Q: What does r²SCAN+rVV10 give for bis(cyclopentadienyl)cobalt adsorbed on a-Al$_2$O$_3$ with a surface OH coverage of 7.2 per nm² (simulation cell cross-section 1.11 nm²) (remark: one patch of a glass that a learned potential made; the slab has a lower form)?
A: The nearest-neighbour distance from the molecule's H to surface Al is 3.01 Å and the adsorbate net charge from Bader analysis is 0.02 e.